Calculated properties

Crystal  Symmetry  System  observed  Theory  Theoretical VBM–CBM gap [eV]
rosiaite-type CaSb2O6  -  (11-20) slab, 10.6 Å thick film  bulk CaSb2O6 (layered structure, P-31m): band gap = 3.6 eV  HSE06  3.6
ZrSnGeSiO8  I-4, #82  -  -  HSE06@PBE  4.5
tetragonal perovskite SrHfO3  -  -  SrHfO3 (cubic perovskite, Pm-3m): band gap = 6.1 eV  PBEsol  4.1
GaBi  -  (110)-oriented film, ~9 Å thick, outermost Bi replaced by Sb  -  HSEsol  0.7